First-principles data

compound & space group & system & functional & remark & highest zone-center phonon [cm⁻¹] \\
\hline
trigonal MgYAu2Cd2 & P-3m1 & - & DFT-HSE06 & without LO-TO splitting & 227 \\
rhombohedral InGa2AlSb4 & R3m & - & DFT (LDA) & without LO-TO splitting & 323 \\
tetragonal GeSi2 & I4_1/amd & -1% uniaxial strain parallel to [100] & DFT-PBEsol & without LO-TO splitting & 488 \\
rhombohedral Cd3Zn2S4Se & R3m & uniaxial ε_[11-20] = -1.5%, ε⊥ = 0 & DFT-HSE06 & without LO-TO splitting & 336 \\